First-principles data

Q: What does r2SCAN+rVV10 give for CsZn₂NpCl₈ (space group R3̄, #148)?
A: The theoretical lowest direct bandgap is 1.94 eV and the theoretical fundamental gap including spin–orbit effects is 1.89 eV.